formula, space group, functional, remark, result
As1 Ga1 In1 Sb1, P-4m2, r2SCAN meta-GGA, -, lowest optical phonon frequency at Γ (imaginary shown as negative) 44.22 cm-1
Ti4CN, I-4m2, r2SCAN meta-GGA, -, electrical resistivity at 300 K 28.7 micro-ohm cm
Mo3 Ti1, P4/nmm, r2SCAN meta-GGA, doubtful, density of states within about 0.2 eV of the Fermi energy 0.659 states/eV per atom
Ru1 V7, Im-3m, DFT (PBEsol), -, lowest optical phonon frequency at Γ (imaginary shown as negative) 199.5 cm-1; electron-phonon coupling strength λ 1.048; electronic MFP λe (T = 300 K) 2.234 nm